DFT results

* Ba2WO5 in Pnma: AMSET without the carriers' screening of phonons (r2SCAN's bands fitted to HSE06's, with spin-orbit coupling) mobility of electrons at 900 K by AMSET 1 cm²/(V s), peak power factor with electrons at 900 K by AMSET 1.8 μW/(cm K²), Seebeck coefficient with 10¹⁹ electrons per cm³ at 900 K by AMSET -529 μV/K, peak figure of merit with electrons at 900 K for an assumed lattice 0.15, mobility of electrons at 900 K by AMSET along the second-best axis 0.0 cm²/(V s), rate at which polar phonons scatter electrons in the pure crystal at 900 K 1554.8 per ps
* MgZn3Se4 in I-42m: AMSET without the carriers' screening of phonons (r2SCAN's bands fitted to HSE06's, with spin-orbit coupling) mobility of electrons at 900 K by AMSET 69 cm²/(V s), peak power factor with electrons at 900 K by AMSET 4.7 μW/(cm K²), Seebeck coefficient with 10¹⁹ electrons per cm³ at 900 K by AMSET -213 μV/K, peak figure of merit with electrons at 900 K for an assumed lattice 0.33, mobility of electrons at 900 K by AMSET along the second-best axis 68 cm²/(V s), rate at which polar phonons scatter electrons in the pure crystal at 900 K 133.4 per ps
* Ca2Bi2Se5 in P-3m1: AMSET without the carriers' screening of phonons (r2SCAN's bands fitted to HSE06's, with spin-orbit coupling) mobility of electrons at 900 K by AMSET 6 cm²/(V s), peak power factor with electrons at 900 K by AMSET 4.6 μW/(cm K²), Seebeck coefficient with 10¹⁹ electrons per cm³ at 900 K by AMSET -405 μV/K, peak figure of merit with electrons at 900 K for an assumed lattice 0.33, mobility of electrons at 900 K by AMSET along the second-best axis 9 cm²/(V s), rate at which polar phonons scatter electrons in the pure crystal at 900 K 336.0 per ps
* chalcopyrite magnesium germanium phosphide: AMSET without the carriers' screening of phonons (r2SCAN's bands fitted to HSE06's, with spin-orbit coupling) mobility of electrons at 900 K by AMSET 55 cm²/(V s), peak power factor with electrons at 900 K by AMSET 36.0 μW/(cm K²), Seebeck coefficient with 10¹⁹ electrons per cm³ at 900 K by AMSET -397 μV/K, peak figure of merit with electrons at 900 K for an assumed lattice 1.27, mobility of electrons at 900 K by AMSET along the second-best axis 53 cm²/(V s), rate at which polar phonons scatter electrons in the pure crystal at 900 K 68.8 per ps
* LaYO2(O2) in Cm, No. 8: AMSET without the carriers' screening of phonons (r2SCAN's bands fitted to HSE06's, with spin-orbit coupling) mobility of electrons at 900 K by AMSET 1 cm²/(V s), peak power factor with electrons at 900 K by AMSET 3.3 μW/(cm K²), Seebeck coefficient with 10¹⁹ electrons per cm³ at 900 K by AMSET -501 μV/K, peak figure of merit with electrons at 900 K for an assumed lattice 0.25, mobility of electrons at 900 K by AMSET along the second-best axis 2 cm²/(V s), rate at which polar phonons scatter electrons in the pure crystal at 900 K 832.0 per ps
* Cu2Mg3(AsO4)4 in P1: AMSET without the carriers' screening of phonons (r2SCAN's bands fitted to HSE06's, with spin-orbit coupling) mobility of electrons at 900 K by AMSET 0.0 cm²/(V s), peak power factor with electrons at 900 K by AMSET 0.5 μW/(cm K²), Seebeck coefficient with 10¹⁹ electrons per cm³ at 900 K by AMSET -594 μV/K, peak figure of merit with electrons at 900 K for an assumed lattice 0.04, mobility of electrons at 900 K by AMSET along the second-best axis 0.0 cm²/(V s), rate at which polar phonons scatter electrons in the pure crystal at 900 K 1059.1 per ps
* ordered Cd0.2Zn0.8Se in I-4, No. 82, temperature: 900, bands: hse06, carriers: electrons, doping: 19: AMSET without the carriers' screening of phonons (r2SCAN's bands fitted to HSE06's, with spin-orbit coupling) mobility of electrons at 900 K by AMSET 90 cm²/(V s), mobility of electrons at 900 K by AMSET along the second-best axis 90 cm²/(V s), share of polar phonons in the pure crystal's scattering of electrons at 900 K 96 %, rate at which polar phonons scatter electrons in the pure crystal at 900 K 121.0 per ps, mobility with 10¹⁹ electrons per cm³ at 900 K by AMSET 75 cm²/(V s), conductivity with 10¹⁹ electrons per cm³ at 900 K by AMSET 120 S/cm
* Ag2MgGeTe4 in I-4, No. 82, temperature: 900, carriers: electrons, doping: 19: AMSET, without screening, in r2SCAN with spin-orbit coupling mobility of electrons at 900 K by AMSET 34 cm²/(V s), Seebeck coefficient with 10¹⁹ electrons per cm³ at 900 K by AMSET -369 μV/K, peak power factor with electrons at 900 K by AMSET 10.7 μW/(cm K²)
* ordered Mg0.75Zn0.25S in Pmn21, No. 31, temperature: 900, bands: hse06, carriers: electrons, doping: 19: AMSET without the carriers' screening of phonons (r2SCAN's bands fitted to HSE06's, with spin-orbit coupling) mobility of electrons at 900 K by AMSET 25 cm²/(V s), mobility of electrons at 900 K by AMSET along the second-best axis 25 cm²/(V s), share of polar phonons in the pure crystal's scattering of electrons at 900 K 94 %, rate at which polar phonons scatter electrons in the pure crystal at 900 K 232.8 per ps, mobility with 10¹⁹ electrons per cm³ at 900 K by AMSET 21 cm²/(V s), conductivity with 10¹⁹ electrons per cm³ at 900 K by AMSET 34 S/cm
* MgCd2ZnSe4 in I-4: AMSET without the carriers' screening of phonons (r2SCAN's bands fitted to HSE06's, with spin-orbit coupling) mobility of electrons at 900 K by AMSET 65 cm²/(V s), peak power factor with electrons at 900 K by AMSET 4.3 μW/(cm K²), Seebeck coefficient with 10¹⁹ electrons per cm³ at 900 K by AMSET -210 μV/K, peak figure of merit with electrons at 900 K for an assumed lattice 0.31, mobility of electrons at 900 K by AMSET along the second-best axis 64 cm²/(V s), rate at which polar phonons scatter electrons in the pure crystal at 900 K 147.2 per ps
* alpha-PbBiVO5: AMSET without the carriers' screening of phonons (r2SCAN's bands fitted to HSE06's, with spin-orbit coupling) mobility of electrons at 900 K by AMSET 0.0 cm²/(V s), peak power factor with electrons at 900 K by AMSET 0.9 μW/(cm K²), Seebeck coefficient with 10¹⁹ electrons per cm³ at 900 K by AMSET -598 μV/K, peak figure of merit with electrons at 900 K for an assumed lattice 0.08, mobility of electrons at 900 K by AMSET along the second-best axis 0.0 cm²/(V s), rate at which polar phonons scatter electrons in the pure crystal at 900 K 1564.2 per ps
* Bi2GeTe4 in R-3m, No. 166: AMSET without the carriers' screening of phonons (r2SCAN's bands fitted to HSE06's, with spin-orbit coupling) mobility of electrons at 900 K by AMSET 50 cm²/(V s), peak power factor with electrons at 900 K by AMSET 20.5 μW/(cm K²), Seebeck coefficient with 10¹⁹ electrons per cm³ at 900 K by AMSET -41 μV/K, peak figure of merit with electrons at 900 K for an assumed lattice 0.47, mobility of electrons at 900 K by AMSET along the second-best axis 71 cm²/(V s), rate at which polar phonons scatter electrons in the pure crystal at 900 K 117.3 per ps
* AgBi2Se3Cl in C2/m, temperature: 900, bands: hse06, carriers: electrons, doping: 19: AMSET without the carriers' screening of phonons (r2SCAN's bands fitted to HSE06's, with spin-orbit coupling) mobility of electrons at 900 K by AMSET 3 cm²/(V s), mobility of electrons at 900 K by AMSET along the second-best axis 1 cm²/(V s), share of polar phonons in the pure crystal's scattering of electrons at 900 K 90 %, rate at which polar phonons scatter electrons in the pure crystal at 900 K 445.1 per ps, mobility with 10¹⁹ electrons per cm³ at 900 K by AMSET 3 cm²/(V s), conductivity with 10¹⁹ electrons per cm³ at 900 K by AMSET 6 S/cm
* La(CN2)Br in P21/m, No. 11: AMSET without the carriers' screening of phonons (r2SCAN's bands fitted to HSE06's, with spin-orbit coupling) mobility of electrons at 900 K by AMSET 1 cm²/(V s), peak power factor with electrons at 900 K by AMSET 3.7 μW/(cm K²), Seebeck coefficient with 10¹⁹ electrons per cm³ at 900 K by AMSET -512 μV/K, peak figure of merit with electrons at 900 K for an assumed lattice 0.29, mobility of electrons at 900 K by AMSET along the second-best axis 1 cm²/(V s), rate at which polar phonons scatter electrons in the pure crystal at 900 K 889.5 per ps
* BaSe2S in P-421m: AMSET without the carriers' screening of phonons (r2SCAN's bands fitted to HSE06's, with spin-orbit coupling) mobility of electrons at 900 K by AMSET 5 cm²/(V s), peak power factor with electrons at 900 K by AMSET 4.5 μW/(cm K²), Seebeck coefficient with 10¹⁹ electrons per cm³ at 900 K by AMSET -423 μV/K, peak figure of merit with electrons at 900 K for an assumed lattice 0.31, mobility of electrons at 900 K by AMSET along the second-best axis 6 cm²/(V s), rate at which polar phonons scatter electrons in the pure crystal at 900 K 530.8 per ps
* Mg4ZnSe5 in R3m: AMSET without the carriers' screening of phonons (r2SCAN's bands fitted to HSE06's, with spin-orbit coupling) mobility of electrons at 900 K by AMSET 34 cm²/(V s), peak power factor with electrons at 900 K by AMSET 2.9 μW/(cm K²), Seebeck coefficient with 10¹⁹ electrons per cm³ at 900 K by AMSET -234 μV/K, peak figure of merit with electrons at 900 K for an assumed lattice 0.22, mobility of electrons at 900 K by AMSET along the second-best axis 42 cm²/(V s), rate at which polar phonons scatter electrons in the pure crystal at 900 K 204.8 per ps
* ZrSnO4 in Cmmm, No. 65: AMSET without the carriers' screening of phonons (r2SCAN's bands fitted to HSE06's, with spin-orbit coupling) mobility of electrons at 900 K by AMSET 11 cm²/(V s), peak power factor with electrons at 900 K by AMSET 2.4 μW/(cm K²), Seebeck coefficient with 10¹⁹ electrons per cm³ at 900 K by AMSET -293 μV/K, peak figure of merit with electrons at 900 K for an assumed lattice 0.18, mobility of electrons at 900 K by AMSET along the second-best axis 12 cm²/(V s), rate at which polar phonons scatter electrons in the pure crystal at 900 K 369.6 per ps
* ZnBe3Se4 in P-43m, No. 215: AMSET without the carriers' screening of phonons (r2SCAN's bands fitted to HSE06's, with spin-orbit coupling) mobility of electrons at 900 K by AMSET 24 cm²/(V s), peak power factor with electrons at 900 K by AMSET 23.7 μW/(cm K²), Seebeck coefficient with 10¹⁹ electrons per cm³ at 900 K by AMSET -437 μV/K, peak figure of merit with electrons at 900 K for an assumed lattice 1.05, mobility of electrons at 900 K by AMSET along the second-best axis 24 cm²/(V s), rate at which polar phonons scatter electrons in the pure crystal at 900 K 160.9 per ps
* Na2UTeO7 in Imma, No. 74, temperature: 900, bands: hse06, carriers: electrons, doping: 19: AMSET without the carriers' screening of phonons (r2SCAN's bands fitted to HSE06's, with spin-orbit coupling) mobility of electrons at 900 K by AMSET 0.0 cm²/(V s), mobility of electrons at 900 K by AMSET along the second-best axis 0.0 cm²/(V s), share of polar phonons in the pure crystal's scattering of electrons at 900 K 96 %, rate at which polar phonons scatter electrons in the pure crystal at 900 K 1844.1 per ps, mobility with 10¹⁹ electrons per cm³ at 900 K by AMSET 0.0 cm²/(V s), conductivity with 10¹⁹ electrons per cm³ at 900 K by AMSET 1 S/cm
* Mg5ZnO6 in C2/m, No. 12: AMSET without the carriers' screening of phonons (r2SCAN's bands fitted to HSE06's, with spin-orbit coupling) mobility of electrons at 900 K by AMSET 11 cm²/(V s), peak power factor with electrons at 900 K by AMSET 2.0 μW/(cm K²), Seebeck coefficient with 10¹⁹ electrons per cm³ at 900 K by AMSET -276 μV/K, peak figure of merit with electrons at 900 K for an assumed lattice 0.15, mobility of electrons at 900 K by AMSET along the second-best axis 11 cm²/(V s), rate at which polar phonons scatter electrons in the pure crystal at 900 K 409.5 per ps
* CdBeS2 in I-42d, No. 122: AMSET without the carriers' screening of phonons (r2SCAN's bands fitted to HSE06's, with spin-orbit coupling) mobility of electrons at 900 K by AMSET 24 cm²/(V s), peak power factor with electrons at 900 K by AMSET 3.8 μW/(cm K²), Seebeck coefficient with 10¹⁹ electrons per cm³ at 900 K by AMSET -279 μV/K, peak figure of merit with electrons at 900 K for an assumed lattice 0.28, mobility of electrons at 900 K by AMSET along the second-best axis 25 cm²/(V s), rate at which polar phonons scatter electrons in the pure crystal at 900 K 214.5 per ps
* SrV2O6 in Pnma: AMSET without the carriers' screening of phonons (r2SCAN's bands fitted to HSE06's, with spin-orbit coupling) mobility of electrons at 900 K by AMSET 0.0 cm²/(V s), peak power factor with electrons at 900 K by AMSET 1.6 μW/(cm K²), Seebeck coefficient with 10¹⁹ electrons per cm³ at 900 K by AMSET -678 μV/K, peak figure of merit with electrons at 900 K for an assumed lattice 0.14, mobility of electrons at 900 K by AMSET along the second-best axis 0.0 cm²/(V s), rate at which polar phonons scatter electrons in the pure crystal at 900 K 1402.8 per ps